Simulation summary

gaseous MoCpCl2, name: dichloro(cyclopentadienyl)molybdenum
functional: G0W0@ωB97X-D3(BJ)//ωB97X-D3(BJ)
remark: not checked against measurements
binding energy of occupied level 1 (counted from the highest, with levels of like energy grouped): 7.7 eV
binding energy of occupied level 2 (counted from the highest, with levels of like energy grouped): 8.4 eV
binding energy of occupied level 3 (counted from the highest, with levels of like energy grouped): 9.2 eV
binding energy of occupied level 4 (counted from the highest, with levels of like energy grouped): 9.9 eV
binding energy of occupied level 5 (counted from the highest, with levels of like energy grouped): 10.1 eV
binding energy of occupied level 6 (counted from the highest, with levels of like energy grouped): 10.6 eV

gaseous ClNO, name: nitrosyl chloride
functional: G0W0@ωB97X-D3(BJ)//ωB97X-D3(BJ)
binding energy of occupied level 1 (counted from the highest, with levels of like energy grouped): 11.3 eV
binding energy of occupied level 2 (counted from the highest, with levels of like energy grouped): 11.9 eV
binding energy of occupied level 3 (counted from the highest, with levels of like energy grouped): 18.3 eV
binding energy of occupied level 4 (counted from the highest, with levels of like energy grouped): 18.8 eV

gaseous ScH(tBu)2, name: bis(tert-butyl)hydridoscandium
functional: G0W0@ωB97X-D3(BJ)//ωB97X-D3(BJ)
remark: not checked against measurements
binding energy of occupied level 1 (counted from the highest, with levels of like energy grouped): 7.6 eV
binding energy of occupied level 2 (counted from the highest, with levels of like energy grouped): 7.7 eV
binding energy of occupied level 3 (counted from the highest, with levels of like energy grouped): 9.0 eV
binding energy of occupied level 4 (counted from the highest, with levels of like energy grouped): 11.7 eV
binding energy of occupied level 5 (counted from the highest, with levels of like energy grouped): 12.0 eV
binding energy of occupied level 6 (counted from the highest, with levels of like energy grouped): 13.3 eV

gaseous Ir(SiH3)(CO)4, name: tetracarbonyl(silyl)iridium
functional: G0W0@ωB97X-D3(BJ)//ωB97X-D3(BJ)
remark: not checked against measurements
binding energy of occupied level 1 (counted from the highest, with levels of like energy grouped): 9.1 eV
binding energy of occupied level 2 (counted from the highest, with levels of like energy grouped): 10.3 eV
binding energy of occupied level 3 (counted from the highest, with levels of like energy grouped): 11.0 eV
binding energy of occupied level 4 (counted from the highest, with levels of like energy grouped): 12.4 eV
binding energy of occupied level 5 (counted from the highest, with levels of like energy grouped): 16.1 eV
binding energy of occupied level 6 (counted from the highest, with levels of like energy grouped): 16.4 eV

gaseous ZrCl4(PH3), name: tetrachloro(phosphine)zirconium
functional: G0W0@ωB97X-D3(BJ)//ωB97X-D3(BJ)
remark: not checked against measurements
binding energy of occupied level 1 (counted from the highest, with levels of like energy grouped): 10.8 eV
binding energy of occupied level 2 (counted from the highest, with levels of like energy grouped): 11.4 eV
binding energy of occupied level 3 (counted from the highest, with levels of like energy grouped): 11.8 eV
binding energy of occupied level 4 (counted from the highest, with levels of like energy grouped): 12.3 eV
binding energy of occupied level 5 (counted from the highest, with levels of like energy grouped): 12.6 eV
binding energy of occupied level 6 (counted from the highest, with levels of like energy grouped): 13.1 eV

gaseous RuO2, name: ruthenium dioxide
functional: G0W0@ωB97X-D3(BJ)//ωB97X-D3(BJ)
remark: not checked against measurements
binding energy of occupied level 1 (counted from the highest, with levels of like energy grouped): 10.1 eV
binding energy of occupied level 2 (counted from the highest, with levels of like energy grouped): 11.5 eV
binding energy of occupied level 3 (counted from the highest, with levels of like energy grouped): 12.3 eV
binding energy of occupied level 4 (counted from the highest, with levels of like energy grouped): 14.7 eV
binding energy of occupied level 5 (counted from the highest, with levels of like energy grouped): 15.4 eV
binding energy of occupied level 6 (counted from the highest, with levels of like energy grouped): 27.8 eV

gaseous RhCp, name: (cyclopentadienyl)rhodium
functional: G0W0@ωB97X-D3(BJ)//ωB97X-D3(BJ)
remark: not checked against measurements
binding energy of occupied level 1 (counted from the highest, with levels of like energy grouped): 6.7 eV
binding energy of occupied level 2 (counted from the highest, with levels of like energy grouped): 7.5 eV
binding energy of occupied level 3 (counted from the highest, with levels of like energy grouped): 8.0 eV
binding energy of occupied level 4 (counted from the highest, with levels of like energy grouped): 8.4 eV
binding energy of occupied level 5 (counted from the highest, with levels of like energy grouped): 8.7 eV
binding energy of occupied level 6 (counted from the highest, with levels of like energy grouped): 9.1 eV

gaseous Ir(MeCp)(cod), name: (1,5-cyclooctadiene)(methylcyclopentadienyl)iridium
functional: G0W0@ωB97X-D3(BJ)//ωB97X-D3(BJ)
remark: not checked against measurements
binding energy of occupied level 1 (counted from the highest, with levels of like energy grouped): 7.1 eV
binding energy of occupied level 2 (counted from the highest, with levels of like energy grouped): 7.5 eV
binding energy of occupied level 3 (counted from the highest, with levels of like energy grouped): 7.9 eV
binding energy of occupied level 4 (counted from the highest, with levels of like energy grouped): 8.6 eV
binding energy of occupied level 5 (counted from the highest, with levels of like energy grouped): 8.6 eV
binding energy of occupied level 6 (counted from the highest, with levels of like energy grouped): 9.5 eV

gaseous FeBr(CO)4, name: bromotetracarbonyliron
functional: G0W0@ωB97X-D3(BJ)//ωB97X-D3(BJ)
remark: not checked against measurements
binding energy of occupied level 1 (counted from the highest, with levels of like energy grouped): 8.4 eV
binding energy of occupied level 2 (counted from the highest, with levels of like energy grouped): 8.9 eV
binding energy of occupied level 3 (counted from the highest, with levels of like energy grouped): 9.0 eV
binding energy of occupied level 4 (counted from the highest, with levels of like energy grouped): 9.3 eV
binding energy of occupied level 5 (counted from the highest, with levels of like energy grouped): 9.3 eV
binding energy of occupied level 6 (counted from the highest, with levels of like energy grouped): 9.3 eV

gaseous MoCp(OMe), name: (cyclopentadienyl)(methoxo)molybdenum
functional: G0W0@ωB97X-D3(BJ)//ωB97X-D3(BJ)
remark: not checked against measurements
binding energy of occupied level 1 (counted from the highest, with levels of like energy grouped): 5.9 eV
binding energy of occupied level 2 (counted from the highest, with levels of like energy grouped): 6.7 eV
binding energy of occupied level 3 (counted from the highest, with levels of like energy grouped): 6.8 eV
binding energy of occupied level 4 (counted from the highest, with levels of like energy grouped): 7.1 eV
binding energy of occupied level 5 (counted from the highest, with levels of like energy grouped): 9.3 eV
binding energy of occupied level 6 (counted from the highest, with levels of like energy grouped): 10.8 eV

gaseous RhBr2, name: rhodium dibromide
functional: G0W0@ωB97X-D3(BJ)//ωB97X-D3(BJ)
remark: not checked against measurements
binding energy of occupied level 1 (counted from the highest, with levels of like energy grouped): 10.1 eV
binding energy of occupied level 2 (counted from the highest, with levels of like energy grouped): 10.3 eV
binding energy of occupied level 3 (counted from the highest, with levels of like energy grouped): 10.6 eV
binding energy of occupied level 4 (counted from the highest, with levels of like energy grouped): 10.7 eV
binding energy of occupied level 5 (counted from the highest, with levels of like energy grouped): 11.3 eV
binding energy of occupied level 6 (counted from the highest, with levels of like energy grouped): 11.3 eV

gaseous S(OH)(OtBu), name: (tert-butoxo)(hydroxo)sulfur
functional: G0W0@ωB97X-D3(BJ)//ωB97X-D3(BJ)
binding energy of occupied level 1 (counted from the highest, with levels of like energy grouped): 8.8 eV
binding energy of occupied level 2 (counted from the highest, with levels of like energy grouped): 10.9 eV
binding energy of occupied level 3 (counted from the highest, with levels of like energy grouped): 11.4 eV
binding energy of occupied level 4 (counted from the highest, with levels of like energy grouped): 12.6 eV
binding energy of occupied level 5 (counted from the highest, with levels of like energy grouped): 13.2 eV
binding energy of occupied level 6 (counted from the highest, with levels of like energy grouped): 13.3 eV

gaseous InHEt, name: ethylhydridoindium
functional: G0W0@ωB97X-D3(BJ)//ωB97X-D3(BJ)
remark: not checked against measurements
binding energy of occupied level 1 (counted from the highest, with levels of like energy grouped): 7.2 eV
binding energy of occupied level 2 (counted from the highest, with levels of like energy grouped): 9.1 eV
binding energy of occupied level 3 (counted from the highest, with levels of like energy grouped): 9.7 eV
binding energy of occupied level 4 (counted from the highest, with levels of like energy grouped): 12.4 eV
binding energy of occupied level 5 (counted from the highest, with levels of like energy grouped): 12.6 eV
binding energy of occupied level 6 (counted from the highest, with levels of like energy grouped): 13.1 eV

gaseous TeHEt, name: ethylhydridotellurium
functional: G0W0@ωB97X-D3(BJ)//ωB97X-D3(BJ)
binding energy of occupied level 1 (counted from the highest, with levels of like energy grouped): 8.1 eV

gaseous Rh(CO)2(NO), name: dicarbonyl(nitrosyl)rhodium
functional: G0W0@ωB97X-D3(BJ)//ωB97X-D3(BJ)
remark: not checked against measurements
binding energy of occupied level 1 (counted from the highest, with levels of like energy grouped): 8.6 eV
binding energy of occupied level 2 (counted from the highest, with levels of like energy grouped): 9.0 eV
binding energy of occupied level 3 (counted from the highest, with levels of like energy grouped): 9.3 eV
binding energy of occupied level 4 (counted from the highest, with levels of like energy grouped): 10.0 eV
binding energy of occupied level 5 (counted from the highest, with levels of like energy grouped): 15.7 eV
binding energy of occupied level 6 (counted from the highest, with levels of like energy grouped): 16.3 eV

gaseous CrCp(NH2), name: amido(cyclopentadienyl)chromium
functional: G0W0@ωB97X-D3(BJ)//ωB97X-D3(BJ)
remark: not checked against measurements
binding energy of occupied level 1 (counted from the highest, with levels of like energy grouped): 7.1 eV
binding energy of occupied level 2 (counted from the highest, with levels of like energy grouped): 7.9 eV
binding energy of occupied level 3 (counted from the highest, with levels of like energy grouped): 8.7 eV
binding energy of occupied level 4 (counted from the highest, with levels of like energy grouped): 8.9 eV
binding energy of occupied level 5 (counted from the highest, with levels of like energy grouped): 8.9 eV
binding energy of occupied level 6 (counted from the highest, with levels of like energy grouped): 9.3 eV

gaseous AlCl(NMe3), name: chloro(trimethylamine)aluminium
functional: G0W0@ωB97X-D3(BJ)//ωB97X-D3(BJ)
binding energy of occupied level 1 (counted from the highest, with levels of like energy grouped): 7.4 eV

gaseous WO2(NH2), name: amidodioxotungsten
functional: G0W0@ωB97X-D3(BJ)//ωB97X-D3(BJ)
remark: not checked against measurements
binding energy of occupied level 1 (counted from the highest, with levels of like energy grouped): 9.2 eV
binding energy of occupied level 2 (counted from the highest, with levels of like energy grouped): 11.2 eV
binding energy of occupied level 3 (counted from the highest, with levels of like energy grouped): 11.4 eV
binding energy of occupied level 4 (counted from the highest, with levels of like energy grouped): 11.9 eV
binding energy of occupied level 5 (counted from the highest, with levels of like energy grouped): 12.7 eV
binding energy of occupied level 6 (counted from the highest, with levels of like energy grouped): 13.1 eV

gaseous Ge(OAc)2, name: bis(acetato)germanium
functional: G0W0@ωB97X-D3(BJ)//ωB97X-D3(BJ)
binding energy of occupied level 1 (counted from the highest, with levels of like energy grouped): 9.6 eV
binding energy of occupied level 2 (counted from the highest, with levels of like energy grouped): 11.3 eV
binding energy of occupied level 3 (counted from the highest, with levels of like energy grouped): 11.5 eV
binding energy of occupied level 4 (counted from the highest, with levels of like energy grouped): 12.2 eV
binding energy of occupied level 5 (counted from the highest, with levels of like energy grouped): 14.1 eV
binding energy of occupied level 6 (counted from the highest, with levels of like energy grouped): 14.6 eV

gaseous SnCl3(SMe), name: trichloro(methanethiolato)tin
functional: G0W0@ωB97X-D3(BJ)//ωB97X-D3(BJ)
binding energy of occupied level 1 (counted from the highest, with levels of like energy grouped): 10.1 eV

gaseous AsH(CF3), name: hydrido(trifluoromethyl)arsenic
functional: G0W0@ωB97X-D3(BJ)//ωB97X-D3(BJ)
remark: not checked against measurements
binding energy of occupied level 1 (counted from the highest, with levels of like energy grouped): 9.9 eV
binding energy of occupied level 2 (counted from the highest, with levels of like energy grouped): 11.3 eV
binding energy of occupied level 3 (counted from the highest, with levels of like energy grouped): 11.7 eV
binding energy of occupied level 4 (counted from the highest, with levels of like energy grouped): 13.0 eV
binding energy of occupied level 5 (counted from the highest, with levels of like energy grouped): 15.3 eV
binding energy of occupied level 6 (counted from the highest, with levels of like energy grouped): 15.9 eV

gaseous InMe(NHMe), name: methyl(methylamido)indium
functional: G0W0@ωB97X-D3(BJ)//ωB97X-D3(BJ)
remark: not checked against measurements
binding energy of occupied level 1 (counted from the highest, with levels of like energy grouped): 7.4 eV
binding energy of occupied level 2 (counted from the highest, with levels of like energy grouped): 8.3 eV
binding energy of occupied level 3 (counted from the highest, with levels of like energy grouped): 9.8 eV
binding energy of occupied level 4 (counted from the highest, with levels of like energy grouped): 10.4 eV
binding energy of occupied level 5 (counted from the highest, with levels of like energy grouped): 12.4 eV
binding energy of occupied level 6 (counted from the highest, with levels of like energy grouped): 12.8 eV

gaseous Pt(C2Me2)(CO)2, name: (2-butyne)dicarbonylplatinum
functional: G0W0@ωB97X-D3(BJ)//ωB97X-D3(BJ)
remark: not checked against measurements
binding energy of occupied level 1 (counted from the highest, with levels of like energy grouped): 8.4 eV
binding energy of occupied level 2 (counted from the highest, with levels of like energy grouped): 9.2 eV
binding energy of occupied level 3 (counted from the highest, with levels of like energy grouped): 9.2 eV
binding energy of occupied level 4 (counted from the highest, with levels of like energy grouped): 9.6 eV
binding energy of occupied level 5 (counted from the highest, with levels of like energy grouped): 10.2 eV
binding energy of occupied level 6 (counted from the highest, with levels of like energy grouped): 11.3 eV

gaseous La(OH), name: hydroxolanthanum
functional: G0W0@ωB97X-D3(BJ)//ωB97X-D3(BJ)
remark: not checked against measurements
binding energy of occupied level 1 (counted from the highest, with levels of like energy grouped): 5.4 eV
binding energy of occupied level 2 (counted from the highest, with levels of like energy grouped): 11.7 eV
binding energy of occupied level 3 (counted from the highest, with levels of like energy grouped): 15.7 eV
binding energy of occupied level 4 (counted from the highest, with levels of like energy grouped): 25.9 eV
binding energy of occupied level 5 (counted from the highest, with levels of like energy grouped): 26.6 eV
binding energy of occupied level 6 (counted from the highest, with levels of like energy grouped): 30.4 eV